Computed values

| crystal | symmetry | case | functional | result |
|---|---|---|---|---|
| Si₄H | - | nanosheet, with F for the outermost H | DFT (PBEsol) | mean distance to the nearest neighbour 2.057 Å; height between the outermost atoms 13.38 Å; distance from a replaced site to the nearest atom of the rest of the film 1.620 Å |
| CdZn4Se5 | I-4m2 | (100) surface, 8.2 Å film | DFT (PBE) | mean distance to the nearest neighbour 2.457 Å; distance between the film's outermost nuclei 6.733 Å; shortest distance between two atoms 2.427 Å |